First-principles data

Ni6BSi2 (P31m, #157) by r2SCAN+rVV10 → DOS within ~0.4 eV of EF 0.459 states/eV per atom
TiCrAlC (P-6m2), (11-20) surface, 5.8 Å film by r2SCAN+rVV10 → DOS within ~0.2 eV of EF 0.546 states/eV per atom
Ta3Ru (Fm-3m, #225), (110) slab, 4.5 Å film by r2SCAN → computed Eg 0.00 eV
Al8As5Sb3 (P1), Sn substituting for Sb (site 3 of 3), 1 in 6 by SevenNet-l3i5 (machine-learned potential) → substitutional energy 0.68 eV